We ran PBEsol on HSE06 geometries on the V_N–S_N complex in 2H-AlN (defect charge +1, electron spin 1/2, point symmetry ~C1) and found that its total spin population on the Al atoms is 0.70 electrons, its total spin population on the N atoms is 0.29 electrons and its total spin population on the S atoms is 0.01 electrons.
We ran PBEsol on HSE06 geometries on interstitial Au in alpha-Al2O3 [R-3c] (charge 0, spin 1/2, about C1 symmetry) (remark: this charge is never the stable one) and found that its total spin population on the Al atoms is 0.17 electrons, its total spin population on the Au atoms is 0.23 electrons and its total spin population on the O atoms is 0.61 electrons.